First-principles data

[PBE] ordered Mg0.625Zn0.375S0.75Se0.125Te0.125 (space group #8) (remark: doubtful: it includes the strain energy of another functional's geometry): energy of mixing from Zn8S6SeTe and Mg8S6SeTe in the Cm structure = 7.487 meV/atom